- Si (Fd-3m), interstitial Be at the 90° Shockley partial, Burgers vector 1/6⟨112⟩, line along ⟨110⟩, glide plane (111), core structure: glide set, with the double-period reconstruction, one defect per 15.4 Å of line: DFT (r2SCAN) distance from Be to its nearest atom (at the core, charge 0) 2.14 Å, Löwdin charge of Be (at the core, charge 0) 1.34 e, distance of its best site from the core's centre (charge 0) 1.1 Å, excess Voronoi volume of its best site in the clean core (charge 0) 0.8 %
- InP (F$\bar{4}$3m, cubic), interstitial beryllium at the 90° Shockley partial with an phosphorus core, Burgers vector 1/6⟨112⟩, line along ⟨110⟩, glide plane (111), core structure: glide set, with the double-period reconstruction, one defect per 16.7 Å of line: DFT (r2SCAN) distance from Be to its nearest atom (in the bulk, charge +2) 2.22 Å, Löwdin charge of Be (in the bulk, charge +2) 1.46 e
- GaN (P6$_3$mc, hexagonal), beryllium on the gallium sublattice at a threading screw dislocation with b = [0001], [0001] Burgers vector, [0001] line, energetically preferred core among those found, defect–defect distance along the line 10.4 Å: DFT (r2SCAN) distance from Be to its nearest atom (at the core, charge +1) 1.56 Å, Löwdin charge of Be (at the core, charge +1) 1.57 e, distance of its best site from the core's centre (charge +1) 1.3 Å, excess Voronoi volume of its best site in the clean core (charge +1) 9.0 %